MgAl2SiN4 [I-42m]
functional: r²SCAN
Pugh's ductility index (B/G): 1.67
longitudinal wave speed cL: 10.6 km s⁻¹
shear sound velocity: 6.12 km s⁻¹
Debye velocity: 6.80 km s⁻¹
Debye temperature θD: 925 K
minimum phonon thermal conductivity: 2.7 W/(m·K)